DFT results

monoclinic Zn$_{2}$HgS$_{2}$Te (Cm)
functional: PET-MAD-S 1.6 (machine-learned potential)
frequency of the lowest Γ-point optical mode (negative values denote imaginary frequencies): 30.86 cm^-1

rhombohedral Ga$_{6}$AlN$_{6}$Sb (R3m)
functional: PET-MAD-S 1.6 (machine-learned potential)
frequency of the lowest Γ-point optical mode (negative values denote imaginary frequencies): 32.48 cm^-1

tetragonal Sc$_{2}$TeS (P4/mmm)
functional: PET-OMAD-S (machine-learned potential)
frequency of the lowest Γ-point optical mode (negative values denote imaginary frequencies): -34.92 cm^-1

orthorhombic Ag$_{3}$BrI$_{2}$ (Imm2)
functional: PET-OMAD-S (machine-learned potential)
frequency of the lowest Γ-point optical mode (negative values denote imaginary frequencies): 19.66 cm^-1

monoclinic Sc$_{4}$GaSeS$_{2}$ (P2/m)
functional: PBEsol
frequency of the lowest Γ-point optical mode (negative values denote imaginary frequencies): 109.5 cm^-1

Mg4ZrAg5 (P4/mmm)
functional: PBEsol
frequency of the lowest Γ-point optical mode (negative values denote imaginary frequencies): 51.42 cm^-1

hexagonal LaGa$_{2}$ (P6/mmm), -3.6% biaxial strain in the (11-20) plane
functional: PBEsol
frequency of the lowest Γ-point optical mode (negative values denote imaginary frequencies): 58.46 cm^-1

C8H4N2Se2 (P21/c), at 1.5 GPa
functional: MACE-MPA-0+D3(BJ) (machine-learned potential)
frequency of the lowest Γ-point optical mode (negative values denote imaginary frequencies): 25.47 cm^-1

GaAsS4 (I-4)
functional: r2SCAN
frequency of the lowest Γ-point optical mode (negative values denote imaginary frequencies): 92.09 cm^-1

Xe (P63/mmc), at 3 GPa
functional: LDA
frequency of the lowest Γ-point optical mode (negative values denote imaginary frequencies): 41.60 cm^-1

tetragonal Fr$_{2}$NiH$_{4}$ (I4/mmm)
functional: PET-MAD-S 1.6 (machine-learned potential)
frequency of the lowest Γ-point optical mode (negative values denote imaginary frequencies): 36.10 cm^-1

C8O4Te2 (Pnnm), +3% biaxial strain in the (001) plane, other dimensions held
functional: r²SCAN+D3(BJ)
frequency of the lowest Γ-point optical mode (negative values denote imaginary frequencies): 21.32 cm^-1

Pt2CoNi9 (P4/mmm)
functional: MACE-MPA-0 (machine-learned potential)
frequency of the lowest Γ-point optical mode (negative values denote imaginary frequencies): 83.62 cm^-1

rhombohedral Au$_{2}$Ag$_{3}$ (R-3m)
functional: EAM (force field)
frequency of the lowest Γ-point optical mode (negative values denote imaginary frequencies): 32.22 cm^-1

trigonal Cu$_{4}$Ag$_{3}$Sn$_{3}$ (P3m1)
functional: MACE-MPA-0 (machine-learned potential)
frequency of the lowest Γ-point optical mode (negative values denote imaginary frequencies): 42.68 cm^-1

cubic TiZrAl$_{4}$ (F-43m)
functional: PET-OMAD-S (machine-learned potential)
frequency of the lowest Γ-point optical mode (negative values denote imaginary frequencies): 135.2 cm^-1